With derived from AMSET without the carriers' screening of phonons (r²SCAN's bands fitted to HSE06's, with spin-orbit coupling), and from the phonons' Boltzmann equation (r²SCAN+rVV10), we obtain for GaGeAsTe (R3m) (temperature: 300) a peak figure of merit with electrons at 300 K for the calculated lattice of 0.06.

With derived from AMSET without the carriers' screening of phonons (r²SCAN's bands fitted to HSE06's, with spin-orbit coupling), and from the phonons' Boltzmann equation (r²SCAN+U+rVV10), we obtain for LiCuCl$_4$ (P2$_1$/c) a peak figure of merit with electrons at 300 K for the calculated lattice of 0.05.

With derived from AMSET without the carriers' screening of phonons (r²SCAN's bands fitted to HSE06's, with spin-orbit coupling), and from the phonons' Boltzmann equation (r²SCAN+U+rVV10), we obtain for TlCuO (P2$_1$/m) a peak figure of merit with electrons at 300 K for the calculated lattice of 1.25.

With derived from AMSET without the carriers' screening of phonons (r²SCAN's bands fitted to HSE06's, with spin-orbit coupling), and from the phonons' Boltzmann equation (r²SCAN), we obtain for KInSb3P (Pnma) (temperature: 300) a peak figure of merit with electrons at 300 K for the calculated lattice of 0.26.

With derived from AMSET without the carriers' screening of phonons (r²SCAN's bands fitted to HSE06's, with spin-orbit coupling), and from the phonons' Boltzmann equation (r²SCAN), we obtain for BaSnGeSbAs (P4$_2$) (temperature: 300, bands: hse06, carriers: electrons, doping: 19) a peak figure of merit with electrons at 300 K for the calculated lattice of 0.67.

Calculations on Sr$_3$Hg$_3$Sb$_4$ (I$\bar{4}$3d) (temperature: 300) with derived from AMSET without the carriers' screening of phonons (r²SCAN's bands fitted to HSE06's, with spin-orbit coupling), and from the phonons' Boltzmann equation (r²SCAN) yield a peak figure of merit with electrons at 300 K for the calculated lattice of 1.39.

With derived from AMSET without the carriers' screening of phonons (r²SCAN's bands fitted to HSE06's, with spin-orbit coupling), and from the phonons' Boltzmann equation (r²SCAN+rVV10), we obtain for HgTe$_4$ (P3$_1$21) (temperature: 300) a peak figure of merit with electrons at 300 K for the calculated lattice of 0.32.

Calculations on Cu3TaTe4 (P-43m) (temperature: 300) with derived from AMSET without the carriers' screening of phonons (r²SCAN's bands fitted to HSE06's, with spin-orbit coupling), and from the phonons' Boltzmann equation (r²SCAN+rVV10) yield a peak figure of merit with electrons at 300 K for the calculated lattice of 0.20.